DFT results

Zr grain-boundary diffusion in fcc Cu along the Σ5 (210)[001] symmetric tilt boundary | PBEsol (remark: the same calculation in r2SCAN missed its lab check) | energy of substitutional Zr relative to the lowest-energy Zr configuration there: 0.42 eV | energy of the Zr_Cu–V_Cu pair relative to the most stable Zr state there: 0.00 eV | energy difference between the Zr interstitial or interstitialcy and the most stable state of Zr there: 0.52 eV